DFT results

| compound | symmetry | method | result |
|---|---|---|---|
| YPtIn2 | Cmcm | DFT-r2SCAN | mean Bader basin volume (Y) 16.6 Å³; mean Bader basin volume (Pt) 26.8 Å³; mean Bader basin volume (In) 22.3 Å³ |
| MgSb2F8 | C2/m | r²SCAN+rVV10 | mean Bader basin volume (Mg) 4.7 Å³; mean Bader basin volume (Sb) 16.7 Å³; mean Bader basin volume (F) 15.2 Å³ |
| Cu₅ZnAl₂ | I4₁/amd | DFT-r2SCAN | mean Bader basin volume (Cu) 14.3 Å³; mean Bader basin volume (Zn) 12.2 Å³; mean Bader basin volume (Al) 7.6 Å³ |
| RbZn₂(SeO₃)₂(OH) | P-1 | DFT-r2SCAN | mean Bader basin volume (Rb) 25.9 Å³; mean Bader basin volume (Zn) 10.7 Å³; mean Bader basin volume (H) 1.9 Å³; mean Bader basin volume (Se) 16.8 Å³; mean Bader basin volume (O) 16.3 Å³ |
| CrNiIr2 | I4/mmm | DFT-r2SCAN | mean Bader basin volume (Cr) 9.0 Å³; mean Bader basin volume (Ni) 10.1 Å³; mean Bader basin volume (Ir) 16.4 Å³ |
| HfRuGe | P-62m | DFT-r2SCAN | mean Bader basin volume (Hf) 13.3 Å³; mean Bader basin volume (Ru) 18.5 Å³; mean Bader basin volume (Ge) 16.8 Å³ |
| Y₂NiS | Cmcm | DFT-r2SCAN | mean Bader basin volume (Y) 16.3 Å³; mean Bader basin volume (Ni) 24.3 Å³; mean Bader basin volume (S) 26.6 Å³ |
| Ca2ZnAl7 | P4mm | DFT-r2SCAN | mean Bader basin volume (Ca) 14.8 Å³; mean Bader basin volume (Zn) 28.0 Å³; mean Bader basin volume (Al) 20.5 Å³ |
| Pt6Zn3Ga | P21/m | DFT-r2SCAN | mean Bader basin volume (Pt) 17.5 Å³; mean Bader basin volume (Zn) 10.2 Å³; mean Bader basin volume (Ga) 10.4 Å³ |
| Tl2Cr3S6 | C2/m | DFT-r2SCAN | mean Bader basin volume (Tl) 27.6 Å³; mean Bader basin volume (Cr) 9.7 Å³; mean Bader basin volume (S) 24.4 Å³ |
| C₁₄H₁₉NO₃S | P-1 | r²SCAN+rVV10 | mean Bader basin volume (C) 9.0 Å³; mean Bader basin volume (H) 6.2 Å³; mean Bader basin volume (O) 16.9 Å³; mean Bader basin volume (N) 11.2 Å³; mean Bader basin volume (S) 5.5 Å³ |
| ordered Sr₀.₉₅Ca₀.₀₅ | P4/mmm | DFT-r2SCAN | mean Bader basin volume (Sr) 55.2 Å³; mean Bader basin volume (Ca) 79.2 Å³ |